Hf grain-boundary diffusion in fcc Cu along the Σ5 (310)[001] symmetric tilt boundary
functional: DFT (PBEsol)
remark: the same calculation in r2SCAN missed its lab check; may depend on the cell's width
migration barrier of the Hf interstitial or interstitialcy (along [001]): 1.74 eV
migration barrier of the Hf interstitial or interstitialcy (along [1-30]): 1.98 eV